First-principles data

Q: What does PET-OMat-S (machine-learned potential) give for Ta3NbS8 in R3m (remark: doubtful: it includes the strain energy of another functional's geometry)?
A: The formation energy referenced to the R3m phases of TaS$_{2}$ and NbS$_{2}$ is 0.571 meV/atom.